Simulation summary

ordered Hf₀.₅Zr₀.₅O₂ (Pc), Mn replacing Hf (Mn(Hf)), total magnetic moment 4 μB for q = -1 and 5 μB for q = -2 | r²SCAN (remark: such values missed their lab check) | relaxation energy (charge -1, from the geometry of charge -2): 1.22 eV | Huang Rhys factor (charge -1, from the geometry of charge -2): 29 | effective phonon energy (charge -1, along the -1/-2 configuration coordinate): 37 meV | relaxation energy (charge -2, from the geometry of charge -1): 1.30 eV | Huang Rhys factor (charge -2, from the geometry of charge -1): 33 | effective phonon energy (charge -2, along the -1/-2 configuration coordinate): 34 meV
amorphous GaZnO_x (Ga/Zn = 5/1), Ga atom (bonded to 4 O at 1.82 to 1.89 Å), defect-free, melt-quenched sample 1 | HSE06 on r2SCAN geometries (remark: such values missed their lab check; a learned potential made the glass) | quadrupole coupling C_Q of ⁷¹Ga: -17.3 MHz
gas-phase reaction SeH(OtBu) → SeH(OH) + Me2C=CH2 | PBE0-D3(BJ) | magnitude of the transition state's imaginary frequency: 1218 cm-1 | C-H distance in the transition state (breaking bond): 1.294 Å | O-C distance in the transition state (breaking bond): 2.143 Å | O-H distance in the transition state (forming bond): 1.321 Å
reaction Ni(CH3N(CH3)CH2CHN(CH3)CH3)Cl2* → NiCl2* + CH3N(CH3)CH2CHN(CH3)CH3* on Ni-terminated δ-Ni2Si(100) (axes b < a < c) | RPBE//rev-vdW-DF2 (remark: the barrier may be far too high, as the path may not begin at the reactant's lowest pose) | activation barrier from the adsorbed reactant: 0.30 eV
HO₂⁻-mediated Ge–Ge bond oxidation of the Ge model cluster Ge(GeH₃)F₂–GeH₃ in water, 1 M etchant, +3 explicit H2O, multi-step oxidation | ωB97M-V/C-PCM//B3LYP-D4 (remark: this method missed its lab check; probably too high, as this functional overestimates saddles with a long O-O bond) | Gibbs energy of the second transition state relative to the separated reactants (Ge-O forms, Ge-Ge breaks, O-O breaks and H transfer, 25 °C): 45.2 kJ/mol
wurtzite GaN containing 41.7 at.% gadolinium relative to total cations, stress-free, one Ga₂₈Gd₂₀N₄₈ SQS, homogeneous ferroelectric reversal along the path through the layered-hexagonal nonpolar reference | r2SCAN+rVV10 | spontaneous polarization (half the charge switched along c): 102.0 μC/cm² | mean travel of the anions relative to the cations: 1.187 Å | effective charge of an anion over its travel: -3.01 e
HfO₂:Al,Ti (P21/c monoclinic), Al on 12.5% and Ti on 6.25% of cation sites, compensating vacancies on 3.12% of O sites, stress-free, Hf₂₆Al₄Ti₂O₆₂ SQS supercell, one configuration | r²SCAN (remark: not checked against measurements; the polar phase is strongly distorted) | energy relative to the polar Pca21 phase: -72.1 meV per formula unit
Hf2Si (I4/mcm), Hf on Si's site paired with interstitial Si, lowest such form found | PBEsol + dilute-defect thermodynamics with r2SCAN vibrations (remark: not checked against measurements) | log10 of the equilibrium concentration per lattice site at 400 °C (stoichiometric crystal): -50.0 | log10 of the equilibrium concentration per lattice site at 400 °C (0.2 at.% excess Hf): -43.1 | log10 of the equilibrium concentration per lattice site at 400 °C (0.2 at.% excess Si): -55.3
amorphous InGaO_x (In/Ga = 2/1), O atom (bonded to 4 In; 2.40 Å from the defect) at interstitial H (charge +1; as a hydroxyl; nearest metals In at 2.5 Å, In at 2.6 Å, Ga at 2.6 Å, In at 2.6 Å and In at 2.7 Å) | r²SCAN (remark: not checked against measurements; a learned potential made the glass; without the cell's charged background, about 0.2 eV higher per unit of positive charge; with the core hole its sign may differ) | initial-state O 1s binding-energy shift (relative to its element's mean in the defect-free film): -0.30 eV | initial-state O 1s binding-energy shift (relative to the same atom without the defect): 0.28 eV
α-aluminum(III) oxide (R-3c), Be replacing Al (Be(Al)), energetically preferred configuration in each charge state | DD-r2SCAN (remark: not checked against measurements) | lowest principal value of the elastic dipole (positive if it expands the crystal) (charge -1, Fermi level at the valence band top): -2.1 eV | middle principal value of the elastic dipole (positive if it expands the crystal) (charge -1, Fermi level at the valence band top): 0.5 eV | highest principal value of the elastic dipole (positive if it expands the crystal) (charge -1, Fermi level at the valence band top): 0.5 eV
gas-phase dissociation GeH2Me⁺ → GeHMe + H⁺ | ωB97M-V//ωB97X-D3(BJ) (remark: not checked against measurements) | dissociation energy at 0 K: 8.52 eV
Cu (Fm-3m), Si-O pair (Si on Cu's site and interstitial O), 108-site supercell, 1.65 Å apart, sharing no host neighbours, O beside 3 Cu | r²SCAN | change in the relaxation volume on pairing: 1.1 Å³ | largest displacement of a host atom: 0.26 Å | Bader charge of Si: 0.96 e | shortest Si-Cu distance: 2.30 Å | displacement of Si off the lattice site: 0.39 Å | Bader charge of O: -1.38 e
Pd adatom on freestanding monolayer 1T-HfS₂ | HSE (remark: such sites, shapes and spins missed their lab check) | net spin moment (charge +2): 2 μB | distance from the Pd atom to its nearest neighbour, S (charge +2): 2.37 Å | height of the Pd atom above the sheet's outer atomic plane (charge +2): 1.20 Å | Bader charge of the Pd atom (charge +2): 0.53 e | net spin moment (charge +1): 1 μB | distance from the Pd atom to its nearest neighbour, S (charge +1): 2.38 Å
surface-hydroxylated m-HfO₂(-111) (2.3 OH_t and 2.3 OH_br per nm²), C atom (in C6H15HfN2; bonded to 3 H and C; C-C 1.53 Å) of the adsorbed product of the step O-Hf(NEtMe)3* → O-Hf(NEtMe)(NMeCHMe)* + HNEtMe (earlier: Hf(NEtMe)4 binds at O-H and loses NEtMe as HNEtMe), coverage 0.76 × 10¹⁴ cm⁻² | r2SCAN on r2SCAN+rVV10 geometries (remark: the product may have lower forms) | Bader charge of C (ground state): -0.02 e | Bader charge of C (with the core hole, counting its charge): -1.11 e | adsorbate's gain of Bader electrons with the core hole (which overstates the charge transfer): 0.17
reaction H2* → 2 H* on Al/Ni-terminated NiAl(110) precovered with 7.5 Cl per nm², simulation cell of 0.94 nm² in the surface plane | optB88-vdW//rev-vdW-DF2 (remark: the same calculation in rev-vdW-DF2 missed its lab check on clean surfaces' barriers; it binds differently on the clean surface) | energy of the transition state less that on the clean surface, both relative to the gas: -0.27 eV
platinum (Pt) (Fm-3m), germanium on the platinum sublattice at the γ_us configuration for (111) slip by 1/6[11-2] | RPBE on r2SCAN geometries (remark: not checked against measurements) | segregation energy (on the site nearest the fault plane, negative if bound): -0.083 eV